compound	space group	functional	300 K effective moment of the f-block ion in the free-ion limit [Bohr magnetons]
tetragonal europium(II) sulfate	I4_1/a, tetragonal	the free ion's multiplets	7.9
NaCl-type neptunium monoselenide	-	the free ion's multiplets	2.9
tetragonal Li5Nd3C2	P4/mmm, tetragonal	the free ion's multiplets	3.7
orthorhombic uranium borocarbide	Cmcm, orthorhombic	the free ion's multiplets	3.7
rhombohedral RbEu(CO3)2	R-3, rhombohedral	the free ion's multiplets	3.1
orthorhombic ytterbium phosphate	Cmcm, orthorhombic	the free ion's multiplets	4.5
tetragonal Li10Sm2Zn3	I4/mmm, tetragonal	the free ion's multiplets	1.6
YbNi2	Fd-3m	the free ion's multiplets	4.5